First-principles data

With MACE-MPA-0 (machine-learned potential), we obtain for the point defect Mo_Ta× in TaMoSe2Te2 [P-6m2, no. 187] (24-atom cell, chemical potentials of the pure elements) (remark: doubtful: it includes the strain energy of another functional's geometry) a ΔEf of -0.08 eV.
Calculations on the point defect Te_Pt× in PtSeTe [P3m1, no. 156] (27-atom cell, chemical potentials of the pure elements) with AM05 (remark: doubtful: it includes the strain energy of another functional's geometry) yield a ΔEf of 1.17 eV.
Calculations on the point defect V_Hf× in C15 HfFe2 (24-site supercell, μ_Fe at the Fe-rich limit) with PBEsol (remark: doubtful: it includes the strain energy of another functional's geometry) yield a ΔEf of 2.91 eV.
With RPBE, we obtain for the point defect V_Ni× in NiS [P42/mmc, no. 131] (32-site supercell, μ_S at the S-rich limit) (remark: doubtful: it includes the strain energy of another functional's geometry) a ΔEf of 0.62 eV.